Hf3S2Se3Te (Cm) by HSE06+D3 -> avg. interlayer spacing 6.435 angstrom
CrIr3 (P6_3/mmc), (0001) surface plane, 8.5 Å film by GGA-PBEsol -> work function 5.51 eV
BaCoNiP2, thin (100)-oriented layer, about 8 Å thick, with Ca for the outermost Ba by GGA-PBEsol -> average distance from each atom to its closest neighbor 2.335 angstrom, separation of the outermost nuclei along the surface normal 5.972 angstrom, substituent–host NN distance in the slab 2.993 angstrom
GaLa5Se4 (I4/m), (100) surface plane, 9.6 Å film by GGA-PBEsol -> γ_surf 0.90 J m-2